reaction of RhF6 with N2H4 to form Rh(NH2NH)F5 and HF in the gas phase by ωB97X-D3(BJ) -> new H–F bond length in the second product 0.93 angstrom, Mayer bond order of the new H-F bond in the second product 0.97
prereaction complex for MoOF4(g) + C6H5OH(g) → MoO(OC6H5)F3(g) + HF(g), singlet; second reactant: a molecular model of a phenolic hydroxyl; surface modeled: an oxidised carbon mask, or a resist by ωB97X-D3(BJ) -> H–F distance (bond formed in the reaction) 2.45 angstrom, Mayer bond order for the hydrogen–fluorine bond established in the course of the reaction 0.00
transition state of the gas-phase reaction HF + Si(OSiH3)3 → H + SiF(OSiH3)3, doublet path; second reactant: a molecular model of an E′ centre, which is a threefold Si with an unpaired electron; surface modeled: silica by ωB97X-D3(BJ) -> bond-breaking H···F distance 1.31 angstrom, H–F Mayer BO (bond being broken) 0.35, d(Si–F) of the forming bond 2.15 angstrom, Si–F Mayer bond order (forming bond) 0.38
transition state for WF6 + B(OH)(OSiH3)2 → W(OB(OSiH3)2)F5 + HF in the gas phase, singlet path; second reactant: a molecular model of boron's hydroxyl; surface modeled: silica by ωB97X-D3(BJ) -> d(H–F) of the forming bond 1.07 angstrom, H–F Mayer bond order (forming bond) 0.62
transition state for the gas-phase protolysis reaction WF6 + CH3OH → W(CH3O)F5 + HF, reaction path with spin multiplicity 1 by ωB97X-D3(BJ) -> d(H–F) of the forming bond 1.06 angstrom, H–F Mayer bond order (forming bond) 0.62
pre-reactive complex for the protonolysis reaction TiF4 + N2H4 → Ti(NH2NH)F3 + HF in the gas phase, singlet spin state by ωB97X-D3(BJ) -> H–F distance (bond formed in the reaction) 2.18 angstrom, Mayer bond order for the hydrogen–fluorine bond established in the course of the reaction 0.02
post-reactive complex for MoO2F2 + SiH2Cl2 → MoO2(SiHCl2)F + HF (silylation, gas phase), singlet spin state by ωB97X-D3(BJ) -> H–F distance (bond formed in the reaction) 0.95 angstrom, Mayer bond order for the hydrogen–fluorine bond established in the course of the reaction 0.87
activated complex in the gas-phase protolytic reaction MoF6 + CH3CH(CH3)OH → Mo(CH3CH(CH3)O)F5 + HF, reaction path with spin multiplicity 1 by ωB97X-D3(BJ) -> d(H–F) of the forming bond 1.09 angstrom, H–F Mayer bond order (forming bond) 0.58